## Tl-2201 (Ba2CuO6Tl2) (space group I4/mmm), +2.25% biaxial strain in the (100) plane, other dimensions held
PBE results
mean nearest-neighbour (NN) spacing: 2.151 angstrom
shortest Cu–neighbor distance in the first coordination shell: 1.953 angstrom
longest Cu–neighbour distance in the first coordination sphere: 1.997 angstrom

## Al2CoNi (space group Pm), +1.6% biaxial strain in the (001) plane, other dimensions held
PBEsol results
mean nearest-neighbour (NN) spacing: 2.431 angstrom
shortest Co–neighbor distance in the first coordination shell: 2.364 angstrom
longest Co–neighbour distance in the first coordination sphere: 3.063 angstrom

## pre-perovskite O3PbTi (space group I4/m), +2% biaxial strain in the (110) plane, other dimensions held
PBEsol results
mean nearest-neighbour (NN) spacing: 1.923 angstrom
shortest Pb–neighbor distance in the first coordination shell: 2.228 angstrom
longest Pb–neighbour distance in the first coordination sphere: 2.617 angstrom

## Pb2HfTiO6 (space group Pmm2), +2.4% biaxial strain in the (100) plane, other dimensions held
PBE results
mean nearest-neighbour (NN) spacing: 2.059 angstrom
shortest O–neighbor distance in the first coordination shell: 1.740 angstrom
longest O–neighbour distance in the first coordination sphere: 2.158 angstrom